{"compound": "GaRh₄Zn₃", "space_group": "#123", "method": "r2SCAN meta-GGA", "remark": "metallic, and in good metals electrons carry most of the heat", "K/μ": 2.20, "longitudinal sound velocity [km s⁻¹]": 5.54, "speed of sound (transverse waves) [km s⁻¹]": 2.95, "average elastic wave velocity vm [km s⁻¹]": 3.29, "TD [K]": 414, "κL,min [W/m·K]": 1.1}